{"formula": "ordered Mg0.25Cd0.25Zn0.5O", "sg": "Pm", "case": "(001) plane strained biaxially by +1.6%", "xc": "LDA", "direction-averaged hole mass m_h (harmonic mean) [m₀]": 0.413}
{"formula": "La3ScO4Cl4", "sg": "I4mm", "xc": "GGA-PBE", "remark": "doubtful", "direction-averaged hole mass m_h (harmonic mean) [m₀]": 1.035}
{"formula": "B5P3As2", "sg": "R3m", "xc": "GFN1-xTB (tight binding)", "direction-averaged hole mass m_h (harmonic mean) [m₀]": 0.221, "isotropic shear modulus μ (Hill approximation) [GPa]": 132.7, "Hill-averaged Young's modulus [GPa]": 312.3, "stiffness matrix element C11 [GPa]": 353.4, "stiffness matrix element C12 [GPa]": 73.37}
{"formula": "ordered Mg0.25Cd0.5Hg0.25S", "sg": "Cm", "case": "in the MgCd2HgSe4 lattice", "xc": "GGA-PBEsol", "direction-averaged hole mass m_h (harmonic mean) [m₀]": 0.277}
{"formula": "ordered Sn0.25Ge0.25Si0.5O2", "sg": "P1", "case": "uniaxial strain ∥ [001]: -0.75%", "xc": "r²SCAN", "remark": "doubtful", "direction-averaged hole mass m_h (harmonic mean) [m₀]": 6.139}
{"formula": "ordered NaBr0.75Cl0.25", "sg": "Pm-3m", "case": "(001) plane strained biaxially by +1%", "xc": "r²SCAN", "direction-averaged hole mass m_h (harmonic mean) [m₀]": 1.112, "E_strain [meV/atom]": 0.869, "⟨σ_∥⟩ (tension positive) [GPa]": 0.618}
{"formula": "FeAsS", "sg": "P21/c", "case": "+6.75% shear strain between [100] and [010]", "xc": "WC", "remark": "doubtful", "direction-averaged hole mass m_h (harmonic mean) [m₀]": 1.604}
{"formula": "InS", "sg": "C2/m", "case": "(001) biaxial strain, ε_∥ = +1%, ε_⊥ = 0", "xc": "PBE+D3(BJ)", "direction-averaged hole mass m_h (harmonic mean) [m₀]": 0.323, "E_strain [meV/atom]": 2.089, "⟨σ_∥⟩ (tension positive) [GPa]": 1.423}